When Sc₄IrAg₂Zn [R3̄m, no. 166] is calculated with GGA-PBEsol, the E_f is -0.52 eV per atom.

We ran HSE on Ti6CoZn [I4/mmm] and found that its calculated bandgap is 0.00 eV.

We ran GGA-PBEsol on LuNi2 Laves phase [Fd-3m] (remark: doubtful) and found that its density of electronic states g(E) within roughly 0.2 eV on either side of the Fermi level is 0.627 states/eV per atom, its C11 is 208.9 GPa, its C12 is 115.8 GPa and its C44 is 76.36 GPa.

When full-Heusler DyPd₂Pb is calculated with TM, the magnetic moment is 1.20 μB/atom.